DFT results

BeCdSe2 (space group Pmn2_1, #31), substitutional Mg on the Be site, 1 out of 8
functional: r2SCAN+D3(BJ)-ATM
calculated widest gap near the Fermi level: 1.955 eV
calculated gap between filled and empty levels: 1.955 eV

SrGeF6 (space group Fm-3m), (110) surface, 8.9 Å film
functional: HISS
calculated band gap: 7.86 eV

NbNiAs, (100)-oriented film, ~9 Å thick, outermost As replaced by P
functional: HISS+SOC
work function: 5.03 eV

LiRhS2 (space group P-3m1, #164)
functional: TASK
hole mass (harmonic mean over directions): 1.127 m_e

ordered W0.4Mo0.6S1.8Se0.2 (space group Cm, #8), isolated sheet, 1 monolayer
functional: HSE06+D3(BJ)
mean electron mass: 0.36 m_e

LaNiGa (space group P6_3/mmc, #194), neutral Ga vacancy, 24 atoms per supercell
functional: r²SCAN
mean outward shift of the defect site's first shell of neighbours: 0.191 Å
largest shift of a host atom: 0.191 Å

BeCd3S2Te2 (space group R3m)
functional: HSE
calculated band gap: 0.99 eV

Nb3Ru4Al(110) surface (space group P4/mmm, #123), d_slab = 10.8 Å
functional: BEEF-vdW
density of states within about 0.2 eV of the Fermi level: 0.762 states/eV per atom

MnPd4Cu2Ni2 (space group Imm2, #44)
functional: HSE
remark: doubtful: it includes the strain energy of another functional's geometry
energy of formation: -0.27 eV/atom

In6Sn (space group R-3), (10-10) surface, 8.1 Å film
functional: HSE
remark: doubtful: it includes the strain energy of another functional's geometry
surface energy: 0.29 J/m2

Ag2HgGeSeTe3(010) surface (space group Cm, #8), d_slab = 8.9 Å
functional: r²SCAN
electron affinity: 4.29 eV

alpha-VIr(100) surface, d_slab = 5.8 Å
functional: r2SCAN+SOC
surface energy: 3.27 J/m2

Co2Ni3 (space group R-3m), (10-11) surface, 8.4 Å film
functional: MEAM (force field)
surface energy: 1.97 J/m2

CaVO2 (space group C2/m, #12)
functional: GGA-PBEsol
lattice constant a: 5.405 Å
lattice constant b: 3.224 Å
lattice constant c: 5.389 Å

Mg2TiAu3(101) surface (space group P4/mmm, #123), d_slab = 9.1 Å
functional: r2SCAN+D3(BJ)-ATM
net moment: 0.20 μB/atom

CoNiSi(110) surface (space group Pnma, #62), d_slab = 4.4 Å
functional: PBEsol+DMFT
largest lasting moment of a d shell in the paramagnet: 0.778 μB
largest instantaneous moment of a d shell: 1.551 μB
mass enhancement of the quasiparticles: 1.868

Ti4MoCu3 (space group P4/mmm), neutral Cu-on-Mo antisite, 32-atom cell
functional: r²SCAN
density of states within about 0.4 eV of the Fermi level: 0.881 states/eV per atom
spin polarisation near the Fermi level: 5.43 %
net spin moment of the cell: 9.072 μB
largest spin moment on one atom: 0.748 μB

Cs2GeCl4Br2 (space group I4/mmm, #139)
functional: AM05
elastic constant C33: 14.05 GPa
elastic constant C44: 6.32 GPa
Poisson's ratio (Hill average): 0.260
longitudinal speed of sound in a polycrystal: 2.220 km/s
transverse speed of sound in a polycrystal: 1.264 km/s
elastic Debye temperature: 130.7 K

HfGaAl2 (space group I4/mmm), Cd substituting for Al, 1 in 18
functional: WC
density of states within about 0.4 eV of the Fermi level: 0.338 states/eV per atom

Sr3MgPd3 (space group Cmcm, #63)
functional: PET-MAD-S 1.6 (machine-learned potential)
bulk modulus: 47 GPa

LaRhAsF (space group P4/nmm), (101) surface, 10.9 Å film
functional: GGA-PBEsol
density of states within about 0.2 eV of the Fermi level: 0.365 states/eV per atom

Al4P2BiAs (space group I-4, #82)
functional: HSE
volume: 23.4 Å³/atom

Fe5PtPd3Ni (space group P4mm)
functional: PET-OMat-S (machine-learned potential)
volume: 13.3 Å³/atom

scheelite zirconium germanate, substitutional Pt on the Zr site, 1 out of 4
functional: PBEsol+U
calculated widest gap near the Fermi level: 1.835 eV
calculated gap between filled and empty levels: 1.835 eV